Calculations on an O atom (bonded to 3 Hf at 2.04 to 2.13 Å; 2.6 Å from the defect's centre; 4.5 Å into the monoclinic HfO2 from the interface) at interstitial H (charge -1; 4.5 Å into the monoclinic HfO2 from the interface) in a stack of amorphous SiO2 with a monoclinic HfO2(001) overlayer with DFT-HSE06 (remark: one small model of the interface) yield an IAO atomic charge of oxygen in the electronic ground state of -0.75 e.
With DFT-HSE06, we obtain for an O atom (bonded to 2 Si at 1.62 to 1.66 Å with an angle of 132°; 3.5 Å from the defect's centre; 1.2 Å into the amorphous SiO2 from the interface) at a Si dangling bond (backed by three Si, a model of the Pb1 centre) (charge -1; 0.5 Å into the Si from the interface) in a stack of SiO2/Si(001) (model 4) (remark: one small model of the interface) an IAO atomic charge of oxygen in the electronic ground state of -0.91 e.